DFT results

HfZrO4 [Pc], Ga on Hf's site next to Ga on Hf's site, polar orthorhombic phase, Hf and Zr in alternate (001) planes, charge -2; r²SCAN (remark: such values missed their lab check); O 1s BE(defective) − BE(pristine), initial state only, 2-atom mean for the higher-valued of 2 kinds of site at 2.9 Å from the defect centre: -0.21 eV; ΔE<sub>B</sub>(O 1s) w.r.t. perfect bulk (initial-state approx., 1 atom, 3.3 Å from defect center): -0.28 eV; ΔE<sub>B</sub>(O 1s) w.r.t. perfect bulk (initial-state approx., 1 atom, 3.5 Å from defect center): -0.23 eV; ΔE<sub>B</sub>(O 1s) w.r.t. perfect bulk (initial-state approx., 1 atom, 3.6 Å from defect center): -0.89 eV; ΔE<sub>B</sub>(O 1s) w.r.t. perfect bulk (initial-state approx., 1 atom, 3.7 Å from defect center): -0.26 eV; ΔE<sub>B</sub>(O 1s) w.r.t. perfect bulk (initial-state approx., 1 atom, 3.8 Å from defect center): -0.36 eV
monoclinic hafnium oxide [P2<sub>1</sub>/c, #14], Zr<sub>Hf</sub>–Sn<sub>Hf</sub> center, defect charge of -2; r²SCAN (remark: such values missed their lab check); ΔE<sub>B</sub>(O 1s) w.r.t. perfect bulk (initial-state approx., 1 atom, 0.7 Å from defect center): -0.60 eV; initial-state ΔE<sub>B</sub>(O 1s), defective minus perfect crystal, for a single atom 2.4 Å from the defect centre (lower signed value of 2 site types there): -0.51 eV; O 1s BE shift vs. defect-free bulk in the initial-state approximation (single atom 2.4 Å from the defect centre, higher-valued of 2 environments at this distance): -0.33 eV; ΔE<sub>B</sub>(O 1s) w.r.t. perfect bulk (initial-state approx., 1 atom, 2.5 Å from defect center): -0.49 eV; initial-state ΔE<sub>B</sub>(O 1s), defective minus perfect crystal, for a single atom 2.9 Å from the defect centre (lower signed value of 2 site types there): -0.35 eV; O 1s BE shift vs. defect-free bulk in the initial-state approximation (single atom 2.9 Å from the defect centre, higher-valued of 2 environments at this distance): -0.28 eV